First-principles data

1. Al(HF₂)F₂ (Cccm): a symmetry test for piezoelectricity absolute c-axis piezoelectric strain coefficient d33 0.0 pC/N, maximum longitudinal thickness-mode coupling k_t² 0.0 %, maximum longitudinal piezoelectric strain coefficient d 0.0 pC/N, largest longitudinal piezoelectric stress constant 0.00 C/m2, largest longitudinal piezoelectric voltage constant (g33,max) 0 mV m/N, hydrostatic piezoelectric charge coefficient 0.0 pC/N
2. K₃AgCl₄ (R3m): r²SCAN+rVV10, for one domain at 0 K absolute c-axis piezoelectric strain coefficient d33 4.8 pC/N
3. lithium aluminum disulfide (Pna2₁): r²SCAN+rVV10, for one domain at 0 K absolute c-axis piezoelectric strain coefficient d33 6.1 pC/N
4. Cs₃InGe₃Cl₁₂ (R3m): r²SCAN+rVV10, for one domain at 0 K absolute c-axis piezoelectric strain coefficient d33 13.0 pC/N
5. Na6ZnS4 (P63mc): r²SCAN+rVV10, for one domain at 0 K absolute c-axis piezoelectric strain coefficient d33 12.5 pC/N
6. zirconium oxysulfate (I-4m2): r²SCAN, for one domain at 0 K absolute c-axis piezoelectric strain coefficient d33 0.0 pC/N
7. Sm3TaO7 (Amm2): PBEsol, for one domain at 0 K absolute c-axis piezoelectric strain coefficient d33 18.9 pC/N
8. KTeO₃ (Fm-3m): a symmetry test for piezoelectricity absolute c-axis piezoelectric strain coefficient d33 0.0 pC/N, maximum longitudinal thickness-mode coupling k_t² 0.0 %, maximum longitudinal piezoelectric strain coefficient d 0.0 pC/N, piezoelectric coefficient e33 along the direction of its maximum 0.00 C/m2, largest longitudinal piezoelectric voltage constant (g33,max) 0 mV m/N, hydrostatic piezoelectric charge coefficient 0.0 pC/N
9. NaSeO₂F (Cc): r²SCAN, for one domain at 0 K absolute c-axis piezoelectric strain coefficient d33 4.1 pC/N
10. BaNbSbO₆ (Pc): r²SCAN, for one domain at 0 K absolute c-axis piezoelectric strain coefficient d33 16.2 pC/N
11. lithium tetrachlorogallate (I-4): r²SCAN, for one domain at 0 K absolute c-axis piezoelectric strain coefficient d33 0.0 pC/N
12. Na₂SrGeO₄ (Cmc2₁): r²SCAN, for one domain at 0 K absolute c-axis piezoelectric strain coefficient d33 7.0 pC/N